Compound; Space group; Case; Method; Remark; Result
SiMe2(NMe2)2 adsorbed on chlorinated monoclinic HfO2(-111), with 2.3 terminal Cl and 6.9 bridging Cl per nm²; -; coverage 0.76 per nm², intact; ωB97M-V//r2SCAN+rVV10; not checked against measurements; adsorption energy, defined as E(adsorbate/surface) − E(surface) − E(free adsorbate) -0.61 eV
reactant adduct of the vapor-phase abstraction step ScBr₃ + SiCl₃ → ScBr₂ + SiBrCl₃; -; doublet; ωB97M-V//ωB97X-D3(BJ); not checked against measurements; ΔH_298 with respect to the isolated reactants -71.6 kJ/mol
monoclinic ZrO₂; P2₁/c; point defect Pb_Zr, charge +1, spin 1/2, about C1 symmetry, nucleus: Zr with 7 O at 2.06 to 2.28 Å, 2.13 Å from the atom with the most spin; HSE06; "the isotropic part is numerically unsure by about 3 MHz; the isotropic part lacks core polarization"; "zirconium-91 principal hyperfine coupling (smallest in magnitude) 8.25 MHz; ⁹¹Zr hyperfine interaction tensor eigenvalue of second-largest magnitude 8.76 MHz; ⁹¹Zr hyperfine interaction tensor eigenvalue of greatest magnitude 9.81 MHz"
B1-phase AlN with Mg occupying 8.33% and V occupying 4.17% of cation sites; -; stress-free, one quasi-random Al42Mg4V2N48 cell; HSE06 on r2SCAN+rVV10 geometries; not checked against measurements; "valence band edge relative to the wurtzite VBM, with levels aligned at the anions 0.69 eV; conduction band minimum relative to that of the wurtzite phase, anion-aligned -0.65 eV"
bare rutile SnO2(110); -; ordered monolayer of the alcohol C8H18O (R-OH → RO* + H*, R = octyl, H* on a surface anion), 3.11 molecules per nm², 2 per cell; rev-vdW-DF2; "this kind of calculation missed its lab check; sensitive to the slab's thickness"; monolayer thickness d between the uppermost atoms of the uncoated substrate and of the molecules, neglecting H 6.2 Å
amorphous indium-gallium oxide (3:1 In:Ga); -; "O atom (bonded to 2 In and 1 Ga; 3.07 Å from the defect) at interstitial H (charge -1; as H on metal; nearest metals In at 1.9 Å, In at 2.0 Å, Ga at 2.7 Å, In at 3.2 Å and In at 3.2 Å)"; HSE06 on r2SCAN geometries; "such values missed their lab check; a learned potential made the glass; usually not the lowest form at this charge; includes a lasting rearrangement of the glass"; ¹⁷O C_Q 6.13 MHz
H/Ge(001)-(2×1), H-covered everywhere but the reaction site; -; "reaction C2H5* → H* + C2H4(g) (β-hydride elimination; the group's β H atom goes to the Ge atom that bore the alkyl) at the two atoms of one dimer (Ge-C2H5 and Ge-H), 2.56 nm² cell"; rev-vdW-DF2//r2SCAN+rVV10; "not checked against measurements; other bonds change too"; "energy of reaction to the separated products 2.37 eV; reaction energy with products still adsorbed 2.22 eV; desorption energy of the gaseous product 0.15 eV"
Si₂H₆* dissociation into SiH₃SiH₂* and H* on the Si-terminated (112) surface of tetragonal MoSi₂ with 6.5 preadsorbed Br atoms per nm²; -; 1.24 nm² cell; RPBE//rev-vdW-DF2; "not checked against measurements; the surface itself rearranges; the layer rearranges into a higher form than its reference, and a lower one may exist; the layer has a lower arrangement that the search missed"; ΔEr (each adsorbed species calculated separately) 0.62 eV
amorphous gallium-zinc oxide (1:1 Ga:Zn); -; "Zn atom (bonded to 4 O and 1 H; to 4 O without the defect; 1.79 Å from the defect) at interstitial H (charge -1; as H on metal; nearest metals Zn at 1.7 Å, Zn at 1.8 Å, Zn at 2.3 Å, Zn at 2.4 Å and Zn at 2.7 Å)"; LAK on r2SCAN geometries; "such values missed their lab check; a learned potential made the glass; usually not the lowest form at this charge; includes a lasting rearrangement of the glass"; ⁶⁷Zn quadrupolar coupling constant C_Q 15.7 MHz
InAl3P4; P-43m; Ti on In's site, an ordered alloy; r2SCAN with HSE06 band edges; "less sure for a partly filled d or f shell; the host's gap may be too narrow; this method missed its lab check"; "E(0/1+) - E_VBM 1.23 eV; E_CBM - E(0/1+) 1.18 eV; E(1-/0) - E_VBM 2.05 eV; E_CBM - E(1-/0) 0.35 eV"
amorphous gallium-zinc oxide (5:1 Ga:Zn); -; "O atom (bonded to 3 Ga and 1 Zn; 2.68 Å from the defect) at interstitial H (charge -1; as H on metal; nearest metals Ga at 1.6 Å, Ga at 1.7 Å, Ga at 2.8 Å, Ga at 3.0 Å and Ga at 3.1 Å)"; r²SCAN; "not checked against measurements; a learned potential made the glass; usually not the lowest form at this charge; without the cell's charged background, about 0.2 eV higher per unit of positive charge; with the core hole its sign may differ"; "initial-state oxygen 1s core-electron binding energy minus its mean value in the film without defects 0.25 eV; initial-state chemical shift of the O 1s XPS binding energy from the same atom's defect-free value -0.03 eV"
COOH* dissociation to CO₂* + H* on the HfN(100) surface exposing both Hf and N; -; -; RPBE//rev-vdW-DF2; -; activation energy from the adsorbed reactant 1.29 eV
AuAl2; Fm-3m; P migration by the interstitial mechanism, at rest P takes a site of Au and pushes that atom out; RPBE + harmonic transition-state theory on rescaled r2SCAN geometries and vibrations; "not checked against measurements; the lowest interstitial has a host atom off its site, which may take a high barrier to reach; in the undisturbed crystal it would dissolve less, bind to vacancies more strongly and perhaps move faster; most of the impurity would be trapped at vacancies, so a measured diffusivity would be lower; reaching this path from the most stable site may cost more"; "log10 of the diffusion coefficient in m²/s at 100 °C -17.7; log10 of the diffusion coefficient in m²/s at 400 °C -12.7; log10 of the diffusion coefficient in m²/s at 800 °C -10.4; Arrhenius activation energy Ea of diffusion at 400 °C 0.83 eV; log10 of the diffusion pre-exponential factor D0 (m²/s) at 400 °C -6.5"
Pd₂Si (palladium silicide); P6̄2m; Cl trapped at a vacancy of Si, the lowest of the inequivalent Si sites, Cl next to 9 Pd, including the vacancy's formation, Cl taken from Cl2 gas, removed Si referred to the pure element; r2SCAN+rVV10 on rescaled r2SCAN geometries; not checked against measurements; "solution energy E_sol excluding zero-point energy 2.06 eV; energy of solution corrected for zero-point vibrations using r2SCAN frequencies 2.08 eV"
a-In₂O₃; -; O atom (bonded to 3 In at 2.09 to 2.15 Å), defect-free, quenched sample 5; HSE06 on r2SCAN geometries; "such values missed their lab check; a learned potential made the glass"; ¹⁷O C_Q 4.83 MHz
Nb at the position of one Al atom in amorphous Al₂O₃ between Ru(0001) electrodes; -; 2.1 Å from the electrode's outer plane at interface 1, at a site bonded to 3 O + 2 Ru, 10.5×10¹³ per cm²; r²SCAN; "one site in one model; only its sign was checked against measurements"; change in n-type Schottky barrier height, ΔSBH_n (positive with rising EWF) 0.00 eV